First-principles data

Compound  Symmetry  Method  Hill-averaged shear modulus GH [GPa]  Young's modulus E in the Hill approximation [GPa]  ν (Hill average)  Polycrystalline longitudinal elastic wave velocity vl [km s⁻¹]  Shear sound speed (polycrystalline) [km s⁻¹]
CsAgLi2Sn2S4  Cm  DFT (PBEsol)  3.97  10.49  0.322  2.048  1.050